- MoS2Se2Ta (space group R3m): PBEsol+DMFT long-time d-shell moment in the paramagnet (maximum over sites) 0.000 Bohr magnetons, largest instantaneous d-shell moment m_inst 1.758 Bohr magnetons, quasi-particle mass in units of the bare band mass 1.007
- NbTe4Ti2 (space group C2/m): PBEsol+DMFT long-time d-shell moment in the paramagnet (maximum over sites) 1.055 Bohr magnetons, largest instantaneous d-shell moment m_inst 2.000 Bohr magnetons
- BaMnZnF6 (space group P312): PBEsol+DMFT long-time d-shell moment in the paramagnet (maximum over sites) 4.921 Bohr magnetons, largest instantaneous d-shell moment m_inst 4.929 Bohr magnetons
- Ni9ScY2 (space group R-3m): PBEsol+DMFT long-time d-shell moment in the paramagnet (maximum over sites) 0.144 Bohr magnetons, largest instantaneous d-shell moment m_inst 1.020 Bohr magnetons, quasi-particle mass in units of the bare band mass 1.579
- CoGeIn2O6 (space group R3): PBEsol+DMFT long-time d-shell moment in the paramagnet (maximum over sites) 2.874 Bohr magnetons, largest instantaneous d-shell moment m_inst 2.898 Bohr magnetons
- IrNi5 (space group P-62m), at 16 GPa: PBEsol+DMFT long-time d-shell moment in the paramagnet (maximum over sites) 0.245 Bohr magnetons, largest instantaneous d-shell moment m_inst 1.052 Bohr magnetons, quasi-particle mass in units of the bare band mass 1.644
- CoCrGe (space group P63/mmc): PBEsol+DMFT long-time d-shell moment in the paramagnet (maximum over sites) 2.198 Bohr magnetons, largest instantaneous d-shell moment m_inst 2.811 Bohr magnetons
- F6In2MoNa (space group P4/mmm), P4/mmm order with 33% unlike pairs: PBEsol+DMFT long-time d-shell moment in the paramagnet (maximum over sites) 2.881 Bohr magnetons, largest instantaneous d-shell moment m_inst 2.971 Bohr magnetons
- TiCo4Pt (space group F-43m), -1% biaxial strain in the (111) plane: PBEsol+DMFT long-time d-shell moment in the paramagnet (maximum over sites) 0.638 Bohr magnetons, largest instantaneous d-shell moment m_inst 1.609 Bohr magnetons, quasi-particle mass in units of the bare band mass 1.916
- Cr3In4Mn4Mo4W (space group P-43m): PBEsol+DMFT long-time d-shell moment in the paramagnet (maximum over sites) 2.036 Bohr magnetons, largest instantaneous d-shell moment m_inst 2.728 Bohr magnetons, quasi-particle mass in units of the bare band mass 3.059
- fct CoPt, -0.5% uniaxial strain along [001]: PBEsol+DMFT long-time d-shell moment in the paramagnet (maximum over sites) 1.222 Bohr magnetons, largest instantaneous d-shell moment m_inst 1.780 Bohr magnetons, quasi-particle mass in units of the bare band mass 2.747
- Co5Ru4 (space group I4/mmm): PBEsol+DMFT long-time d-shell moment in the paramagnet (maximum over sites) 0.566 Bohr magnetons, largest instantaneous d-shell moment m_inst 1.610 Bohr magnetons, quasi-particle mass in units of the bare band mass 1.785
- CrMn3Mo4 (space group P4/mmm): PBEsol+DMFT long-time d-shell moment in the paramagnet (maximum over sites) 1.452 Bohr magnetons, largest instantaneous d-shell moment m_inst 2.380 Bohr magnetons, quasi-particle mass in units of the bare band mass 2.347
- HfNbO4 (space group C2/m): PBEsol+DMFT long-time d-shell moment in the paramagnet (maximum over sites) 0.156 Bohr magnetons, largest instantaneous d-shell moment m_inst 1.438 Bohr magnetons, quasi-particle mass in units of the bare band mass 1.146
- In12Mn (space group Im-3), at 2 GPa: PBEsol+DMFT long-time d-shell moment in the paramagnet (maximum over sites) 3.574 Bohr magnetons, largest instantaneous d-shell moment m_inst 3.708 Bohr magnetons
- Co8PtRh (space group P4/m): PBEsol+DMFT long-time d-shell moment in the paramagnet (maximum over sites) 0.939 Bohr magnetons, largest instantaneous d-shell moment m_inst 1.688 Bohr magnetons, quasi-particle mass in units of the bare band mass 2.473